compound	symmetry	system	functional	result
CaCu$_3$Ga$_2$Sb$_2$O$_{12}$	Pn$\bar{3}$	V$_{\mathrm{O}}^{×}$	r²SCAN	M$_{tot}$(with vacancy) − M$_{tot}$(pristine) 0.00 Bohr magnetons
Mg$_2$Ga$_2$Se$_5$	P$\bar{3}$m1	-	r2SCAN+rVV10	shear modulus of elasticity 23 GPa; Young's modulus (Y) 57 GPa